Simulation summary

Zn2CdPbSe4 (space group P3m1) was studied in TASK, where its orientationally averaged effective hole mass (harmonic average) equals 0.746 mₑ.